DFT results

At the DFT (PBEsol) level, the point defect v(V)^0 (next to 4 Ti and 4 V) in cubic V3Ti [Fm-3m] (32-atom cell, V-rich) shows an E_form of 1.28 eV.
At the r2SCAN meta-GGA level, the point defect Ba(La) in rhombohedral FeRu3La2 [R-3m] (1 in 8) shows a density of electronic states g(E) within roughly 0.4 eV on either side of the Fermi level of 0.934 states/eV per atom, a spin polarisation near the Fermi level of -17.13 %, a net magnetic moment of the simulation cell (spin only) of 9.872 μB and a largest single-site spin moment (m_max) of 2.863 μB.
At the r2SCAN+rVV10 level, PdSe2O5 [C2/c] shows a calculated widest band gap in the vicinity of the Fermi level of 1.237 eV and a calculated HOMO-LUMO gap of 1.237 eV.
According to HSE12s, a (001) slab of orthorhombic TlI3 [Pnma] (9.6 Å film) has a calculated band gap of 2.71 eV.
At the HSE06 hybrid DFT level, the (110) surface of Zr3Ga5 [Cmcm] (11.0 Å film) shows a density of electronic states g(E) within roughly 0.2 eV on either side of the Fermi level of 0.467 states/eV per atom.
At the r2SCAN meta-GGA level, the point defect Ge(Ga) in tetragonal GaKPo2 [I4/mcm] (1 in 8) (remark: doubtful) shows a net magnetic moment of the simulation cell (spin only) of 0.500 μB and a largest single-site spin moment (m_max) of 0.043 μB.
According to HSE06 hybrid DFT, monoclinic Ru4Y2BCP2 [C2/m] (remark: doubtful: it includes the strain energy of another functional's geometry) has a formation energy from the elements of -0.86 eV atom⁻¹.
At the HSE06 hybrid DFT level, a (110) slab of tetragonal YLiS2 [I41/amd] (9.5 Å film) shows a surface energy per unit area of 0.94 J m-2.
At the DFT (PBEsol) level, tetragonal MgBa2Si2O7 (remark: doubtful) shows a hole effective mass (harmonic mean over directions) of 8.001 m0.
At the PET-MAD-S 1.6 (machine-learned potential) level, the point defect V(Se)^0 (next to 2 Ag and 2 Sn) in monoclinic SnAg2Se3 [Cm] (36-atom cell, from the pure elements) shows an E_form of 1.58 eV.
According to r2SCAN meta-GGA, monoclinic RhRb3Cl5F [Cm] has a calculated band gap of 2.13 eV.
At the DFT-LDA level, a (110) slab of tetragonal GaZn2Ca3 [P4/mmm] (5.1 Å film) (remark: doubtful: it includes the strain energy of another functional's geometry) shows a surface energy per unit area of 0.92 J m-2.
At the HSE06 hybrid DFT level, the (110) surface of ScAg4 [I4/m] (9.2 Å film) shows a density of electronic states g(E) within roughly 0.2 eV on either side of the Fermi level of 0.439 states/eV per atom.
According to r2SCAN meta-GGA, the point defect Pd(Ti) in geikielite (TiMgO3) [R-3] (1 in 8) has a substitution energy of 9.02 eV.
According to TM, the point defect P(S)^0 in rhombohedral CaPS3 [R-3] (40-atom cell) has a net magnetic moment of the simulation cell (spin only) of 1 μB and a largest single-site spin moment (m_max) of 0.322 μB.
At the r2SCAN meta-GGA level, a (110) slab of tetragonal Al3AgNi2 [P4/mmm] (8.1 Å film) shows a workfunction of 4.68 eV.